DFT results

Ti8Al7Ge (space group Immm), dopants close together / HISS / density of states within about 0.4 eV of the Fermi level 0.474 states/eV per atom
Mg2FeGa3 (space group P6_3/mmc), neutral hydrogen in an interstitial position (H(i)), 36-atom host supercell / r²SCAN+rVV10 / density of states within about 0.4 eV of the Fermi level 0.349 states/eV per atom / spin polarisation near the Fermi level -32.53 % / net spin moment of the cell 11.02 μB / largest spin moment on one atom 2.299 μB
La2Au4Zn2AlGa (space group C222) / DFT (LDA) / density of states within about 0.4 eV of the Fermi level 0.619 states/eV per atom
RbZnP (space group P-6m2), (11-20) surface, 6.1 Å film / SG4 / ionization energy 3.40 eV
Ca2Rh3Zn (space group R-3m), neutral calcium-site vacancy (VCa), 24-atom host supercell / DFT-PBEsol / density of states within about 0.4 eV of the Fermi level 0.984 states/eV per atom
Zr2Ge (space group P-62m) / AM05 / density of states within about 0.4 eV of the Fermi level 0.746 states/eV per atom
InAlPSb (space group P3m1), (11-20) surface, 8.5 Å film / PBEsol+D3(BJ) / ionization energy 4.87 eV
LaPdNiSb2 (space group P4/nmm), (100) surface, 4.6 Å film / r²SCAN+rVV10 / density of states within about 0.2 eV of the Fermi level 0.515 states/eV per atom
V3WMo4 (space group P4/mmm) / DFT (r2SCAN) / density of states within about 0.4 eV of the Fermi level 0.608 states/eV per atom
LaAuSTe (space group R-3m), nanosheet, 1L nanosheet / HSE06+D3(BJ) / ionization energy 5.28 eV
Y2AgGa9 (space group P4/mmm), neutral gallium-site vacancy (VGa) (site 3 of 4), 24-atom host supercell / hybrid DFT (HSE06) / density of states within about 0.4 eV of the Fermi level 0.268 states/eV per atom
fergusonite LaNbO4, oxygen-site phosphorus (PO) (site 2 of 2), site fraction 1/16 / MACE-MPA-0 (machine-learned potential) / substitution energy 6.39 eV